Experimentally, unstrained GaN (P63mc) has an electronic permittivity of 5.5. Experimentally, unstrained GaN (wurtzite, P63mc) has a refractive index of 2.33 (visible range).
Q: What does PBEsol give for hexagonal gallium nitride (-1.5% biaxial strain in the (0001) plane)?
A: The lowest optical phonon at the zone centre (negative if imaginary) is 134.1 cm⁻¹, the mean electronic relative permittivity is 5.740 and the long-wavelength refractive index (mean over directions) is 2.396.

Q: What does PET-OMAD-S (machine-learned potential) give for TaZr2WSi4 [Pmmm]?
A: The lowest optical phonon at the zone centre (negative if imaginary) is -99.43 cm⁻¹.

Q: What does MACE-MPA-0 (machine-learned potential) give for a two-dimensional (2D) nanosheet of As2STe2?
A: The lowest optical phonon at the zone centre (negative if imaginary) is -71.05 cm⁻¹.

Task: estimate the PET-OMat-S+D3(BJ) (machine-learned potential) result for InSbSTe2 [R3m].
Answer: lowest optical phonon at the zone centre (negative if imaginary) 47.82 cm⁻¹

Task: estimate the PET-OMAD-S (machine-learned potential) result for MgCu2SnSe4 [C2/m] (remark: doubtful: it relaxed to a cell whose proportions differ from the given one's by over 8%).
Answer: lowest optical phonon at the zone centre (negative if imaginary) 63.51 cm⁻¹

Q: What does PET-OMat-S (machine-learned potential) give for NiRuGeSi [P21/m]?
A: The lowest optical phonon at the zone centre (negative if imaginary) is 103.4 cm⁻¹.

Q: What does MACE-MPA-0 (machine-learned potential) give for GaTlP2 [R3m] (on the lattice of TlInP2)?
A: The lowest optical phonon at the zone centre (negative if imaginary) is 59.03 cm⁻¹.

Q: What does MACE-MPA-0 (machine-learned potential) give for Sn2FeMgH6 [Amm2]?
A: The lowest optical phonon at the zone centre (negative if imaginary) is -419.6 cm⁻¹.